{"compound": "a shorted capacitor of wurtzite Al0.67Sc0.33N (0001) on Ti-ended TiN(111) and under Ru(0001)", "system": "8 cation planes thick, ordered alloy with zigzag chains of the rarer cation, rock-salt TiN and hcp Ru strained to fit the film, abrupt single-domain model, at the bottom electrode", "method": "RPBE on r²SCAN+rVV10 geometries", "remark": "the same calculation in r2SCAN+rVV10 missed its lab check; the bottom electrode is strained by up to 5.6%; includes any change in the interface's bonding", "change in the electron barrier on polarization switching (pointing away from the electrode minus toward it) [eV]": -0.94}
{"compound": "H at the Σ3 (110) twist grain boundary in bcc Mo", "system": "interstitial, 4.75 solute atoms per nm²", "method": "PBEsol + Landauer transport", "remark": "the same calculation in r2SCAN missed its lab check on pure metals' clean boundaries; may not be converged", "specific resistance added to the clean boundary's [fΩ m²]": 0.084, "specific resistance [fΩ m²]": 0.825, "mean electron reflection probability [%]": 49.7, "Landauer conductance per area [×10¹⁵ S/m²]": 0.6023}
{"compound": "a-In–Ga–Zn–O with cation ratio In:Ga:Zn = 1:1:4", "system": "In atom (bonded to 4 O and 1 H; to 5 O without the defect; 1.83 Å from the defect) at interstitial H (charge -1; as H on metal; nearest metals Zn at 1.7 Å, In at 1.8 Å, Zn at 2.6 Å, Ga at 3.2 Å and Zn at 3.2 Å)", "method": "r²SCAN", "remark": "not checked against measurements; a learned potential made the glass; usually not the lowest form at this charge; without the cell's charged background, about 0.2 eV higher per unit of positive charge; with the core hole its sign may differ", "initial-state In 1s binding-energy shift (relative to its element's mean in the defect-free film) [eV]": -0.06, "initial-state In 1s binding-energy shift (relative to the same atom without the defect) [eV]": -0.13}
{"compound": "parallel bilayer of MoSe2 on WSe2 sliding from AbA BcB to AbA CaC stacking", "system": "sites labeled bottom to top, uppercase for anions and lowercase for cations, strained to the same lattice parameter", "method": "rev-vdW-DF2", "remark": "not checked against measurements; sensitive to the choice of valence shells", "interlayer binding energy (in AbA BcB stacking) [meV/Å²]": 22.43, "sliding barrier (out of AbA BcB stacking) [meV per unit cell]": 17.47, "sliding barrier per area (out of AbA BcB stacking) [meV/Å²]": 1.856, "sliding barrier (out of AbA CaC stacking) [meV per unit cell]": 16.30, "peak interlayer shear stress (out of AbA BcB stacking) [MPa]": 490}
{"compound": "SiI4 adsorbed on Si-terminated tetragonal MoSi2(112) precovered with 7.3 Si per nm²", "system": "1.24 nm² cell", "method": "RPBE//rev-vdW-DF2", "remark": "the same calculation in rev-vdW-DF2 missed its lab check on clean surfaces; the search may have missed a lower arrangement of the layer", "adsorption energy (negative if bound) [eV]": 0.35}
{"compound": "titanium mononitride", "space_group": "Fm-3m", "system": "free-standing [100] nanowire (d = 0.96 nm), 32 atoms/cell, cell formula Ti16N16", "method": "r²SCAN", "remark": "magnetic here, unlike the bulk, perhaps spuriously; its moments gain little, and may vanish with more k-points", "density of states at the Fermi level [states/(eV atom)]": 0.377}
{"compound": "clean Co(0001)", "system": "reaction MoCp2H2 → C10H11Mo* + H* (by C-H scission; MoCp2H2 = bis(cyclopentadienyl)dihydridomolybdenum), A = 0.84 nm² per cell", "method": "optB88-vdW//r²SCAN+rVV10", "remark": "r2SCAN+rVV10 missed its lab check on barriers; a higher saddle may lie on the way", "transition-state energy (relative to the separated reactants) [eV]": -1.47}
{"compound": "reaction ScCp2Cl(g) + 4 Al(CH3)3(g) → Al3Sc(s) + AlCl(g) + 22/5 CpH(g) + 49/5 H2(g)", "method": "ωB97M-V with measured sublimation enthalpies and rev-vdW-DF2's formation energy of the solid", "remark": "this method missed its lab check", "reaction enthalpy at 298 K [eV]": 9.37}